| Compound | Symmetry | System | Theory | Remark | ⁶⁷Zn Fermi contact parameter a [MHz] | Zn-67 anisotropic HFCC A_dip (A∥ = A_iso + 2A_dip) [MHz] |
|---|---|---|---|---|---|---|
| wurtzite aluminum nitride | P6₃mc | zinc-for-aluminum substitution paired with a silicon-for-aluminum substitution (Zn_Al–Si_Al), charge +1, spin 1/2, about C1 symmetry, nucleus: Zn with 4 N at 1.95 to 2.22 Å, part of the defect, 2.22 Å from the atom with the most spin | r²SCAN on HSE06 geometries | the isotropic part lacks core polarization | -44.7 | 8.97 |
| wurtzite ZnO | P63mc | Cu on Zn's site next to Li on Zn's site, charge -1, spin 1/2, about Cs symmetry, nucleus: Zn with 4 O at 1.94 to 1.99 Å, 3.13 Å from the atom with the most spin, mean of 2 alike | r²SCAN on HSE06 geometries | the isotropic part lacks core polarization | -4.74 | -0.61 |
| monoclinic InGaZnO₄ (IGZO) | P2/m | cobalt-for-gallium substitution (Co_Ga), Ga and Zn ordered in rows, charge -1, spin 3/2, about Cs symmetry, nucleus: Zn with 4 O at 1.94 to 2.01 Å, 3.31 Å from the atom with the most spin, mean of 2 alike | r²SCAN on HSE06 geometries | the isotropic part lacks core polarization | 1.09 | 0.16 |